crystal; symmetry; system; functional; remark; result
m-hafnium dioxide; -; N(O), O sublattice position coordinated by 3 Hf atoms, mean separation 2.08 Å, total spin magnetization 0 μB (charge state +3), 1 μB (charge state +2), metastable state of the +2 defect; DD-r²SCAN + one-dimensional multiphonon theory with HSE06 coupling; "one charge is never the lowest (negative U); a lower electronic state was found; the carrier changes its orbital on the way; one vibration describes it poorly; from an extrapolated curve; near or past the s-wave limit, so it only shows fast capture; such values missed their lab check badly, and real capture can be far faster"; direct NMP electron capture cross section, 300 K, charge state +3 5.1e-13 cm²
alpha-quartz SiO2; P3221; interstitial O, net spin 1 μB at charge +1 and 0 μB at charge 0, in a metastable form at charge +1; r²SCAN + one-dimensional multiphonon theory with HSE06 coupling; "from an extrapolated curve; such values missed their lab check badly, and real capture can be far faster"; direct nonradiative multiphonon hole capture cross section at room temperature, initial charge state 0 7.8e-20 cm²
beta-silicon nitride; P6₃/m; Ge(Si)-V(N) associate, N sublattice position coordinated by 3 Si atoms, mean separation 1.74 Å, total spin magnetization 1 μB (charge state -2), 0 μB (charge state -3), metastable state of the -2 defect; HISS + one-dimensional multiphonon theory with HSE06 coupling; "it has rearranged away from the named sites; the carrier changes its orbital on the way; other routes probably dominate; the repulsion is overstated; such values missed their lab check badly, and real capture can be far faster"; direct NMP electron capture cross section, 300 K, charge state -2 3.6e-24 cm²
Si (silicon); -; V(Si)-Liᵢ associate, total magnetic moment 3 μB for q = 0 and 2 μB for q = -1; r²SCAN + one-dimensional multiphonon theory with HSE06 coupling; "the spin is unsure; from an extrapolated curve; such values missed their lab check badly, and real capture can be far faster"; direct NMP electron capture cross section, 300 K, charge state 0 8.1e-19 cm²